First-principles data

DFT-LDA gives an antiparallel WSe2/MoSe2 van der Waals bilayer with stacking sequence AbA/CbC (bottom layer first) (sites lettered from the bottom, anions in capitals, strained to a common lattice, doped by two symmetric gates, carriers at 300 K, atoms held fixed, steps are vacuum above minus below, each extrapolated to the plane midway between the outermost atoms) (remark: the same calculation in r2SCAN+rVV10 missed its lab check) a potential jump when doped with 3×10¹³ h⁺/cm² of -90.6 mV, a potential jump when doped with 1×10¹³ h⁺/cm² of -60.1 mV, a potential jump when doped with 0.3×10¹³ h⁺/cm² of -47.5 mV, a potential jump at n = p = 0 of -41.5 mV, a ΔV at ne = 0.3×10¹³ cm⁻² of -51.7 mV and a ΔV at ne = 1×10¹³ cm⁻² of -73.3 mV. LAK on r2SCAN geometries predicts that a Zn atom (neighbours O at 1.96, 1.97, 1.99 and 2.07 Å; H at 1.73 Å; nearest metal Zn at 2.93 Å; 1.73 Å from the defect) at interstitial H (charge 0; as H on metal; nearest metals Zn at 1.7 Å, Zn at 1.8 Å, Zn at 2.4 Å, Zn at 2.7 Å and Zn at 3.4 Å) in amorphous gallium zinc oxide with an atomic Ga:Zn ratio of 1:5 (remark: a learned potential made the glass; the structure isn't a minimum in HSE06; the isotropic part lacks core polarization; this form is never the stable one in HSE06) has a ⁶⁷Zn Fermi contact coupling constant of -58.7 MHz, a ⁶⁷Zn hyperfine principal value (smallest in magnitude) of -46.6 MHz, an intermediate-magnitude principal component of the zinc-67 hyperfine interaction of -48.5 MHz and a principal ⁶⁷Zn hyperfine coupling constant of largest magnitude of -80.9 MHz. LAK on r2SCAN geometries gives an O atom (bonded to 1 In, 1 Ga and 1 Zn; 2.83 Å from the defect) at interstitial H (charge -1; as H on metal; nearest metals Zn at 1.7 Å, In at 1.8 Å, Ga at 2.5 Å, Zn at 3.3 Å and Zn at 3.3 Å) in a-InGaZnO4 cooled at a rate of 270 × 10¹² K/s (remark: such values missed their lab check; a learned potential made the glass; usually not the lowest form at this charge) a ¹⁷O quadrupolar coupling constant C_Q of 4.81 MHz. r2SCAN meta-GGA gives Cu (fcc) sigma-3 (112)[1-10] symmetric tilt grain boundary containing Co (one solute per 0.63 nm² of boundary area) (remark: this method missed its lab check) an energy change on moving the solute from a substitutional site in bulk Cu to the most stable segregation site of 0.01 eV. r2SCAN+rVV10 predicts that the reaction Ge-O-H* + Hf(NMe2)4 → Ge-O-Hf(NMe2)3* + HNMe2 (next cycle's ligand exchange; following O-H* + GeCl4 → O-GeCl3* + HCl and then O-GeCl3* + H2O → O-GeCl2(OH)* + HCl and then O-GeCl2(OH)* + H2O → O-GeCl(OH)2* + HCl and then O-GeCl(OH)2* + H2O → O-Ge(OH)3* + HCl; the grafted Ge is bonded to one O of the surface) on silanol-terminated SiO2(101) in the α-cristobalite structure, αOH = 4.9 OH/nm² (single silanols only) (1.63 nm² simulation cell) (remark: not checked against measurements; includes a rearrangement after desorption; other bonds change too) has a product desorption energy of 0.01 eV. r2SCAN meta-GGA predicts that Pt on Nb's site in NbSi2 (space group P6222) (remark: not checked against measurements) has a formation energy relative to the most stable Pt site in the extreme Nb-rich limit, where a native defect has zero formation energy of 3.05 eV, a formation energy relative to the most stable Pt site in the extreme Si-rich limit, where a native defect has zero formation energy of 0.00 eV and an E_f − E_f,min for Pt sites at mid-range chemical potentials of 0.00 eV. DFT (PBEsol) gives vacancy-compensated Nd-doped Pca2₁ ZrO2, Nd on 6.25% of cation sites and vacancies on 1.56% of O sites (zero stress, single Zr30Nd2O63 SQS, homogeneous polarization switching via the tetragonal phase) (remark: not checked against measurements) an energy barrier for polarization reversal of 37.6 meV per formula unit, an energy of the switched state relative to the initial state, with the dopant sites unchanged of 26.6 meV per formula unit and a half of the polarisation reversal 2P_s along the c-axis of 47.6 μC/cm2. ωB97X-D3(BJ) gives the gas-phase ligand-exchange reaction SnCl4 + SiH3N(CH3)2 → Sn(N(CH3)2)Cl3 + SiH3Cl a singlet TS entropy relative to isolated reactants (T = 298 K, p = 1 bar) of -193.7 J/(mol K) and a ZPE correction to the singlet barrier height measured from the isolated reactants of 9.1 kJ/mol. r2SCAN meta-GGA predicts that the B interstitial in 4H-carborundum (lowest-energy configuration for each charge state) (remark: not checked against measurements) has a (2+/+) double donor level above the valence band of 1.07 eV, a pressure dependence of the (+2/+1) level above EV, d(ET − EV)/dP of -1 meV/GPa and a pressure coefficient of EC − ε(+2/+1) of 3 meV/GPa. PBEsol ΔSCF on r2SCAN geometries gives the F interstitial adjacent to a Ge substitutional on Zr in monoclinic zirconium oxide (space group P21/c) (charge -1, on the O site with 3 Zr at 2.05 to 2.16 Å, atom: F with 3 Zr at 2.17 to 2.45 Å, 7 O at 2.39 to 2.77 Å and 1 Ge at 2.71 Å, part of the defect) (remark: such values missed their lab check, which had only other elements) a F 1s core-level binding energy shift relative to substitutional F on the O site in charge state +1 of -1.57 eV. r2SCAN+rVV10//rev-vdW-DF2 predicts that Ir(111) with adsorbed NH2NH (remark: the same calculation in rev-vdW-DF2 missed its lab check) has an E_form using NH3 gas and H2 gas as references of 0.27 eV. r2SCAN+rVV10 predicts that the reaction Ru(chd)(CO)3 → Ru(chd)(CO)2* + CO (neutral ligand's displacement; chd = 1,3-cyclohexadiene) on hydroxylated monoclinic HfO2(-111) surface with terminal and bridging OH densities of 2.3 and 2.3 nm⁻², respectively (1.31 nm² simulation cell) has a net Bader charge of the reacting O atom at the saddle point of -1.33 e, a net Bader charge of the reacting Ru atom at the saddle point of 0.86 e and a net Bader charge of the reacting C atom at the saddle point of 0.98 e.